SiH3(NEt2) adsorbed on bare Ge(100), with buckled dimers (p(2×2)) (coverage 0.78 per nm², intact) was studied in r2SCAN+rVV10, where its minimum N-Ge distance between adsorbate N and surface Ge equals 2.14 Å, its maximum change in Si–N bond length upon adsorption equals 0.109 Å, its maximum change in C–N bond length upon adsorption equals 0.040 Å and its maximum change in Si–H bond length upon adsorption equals -0.016 Å.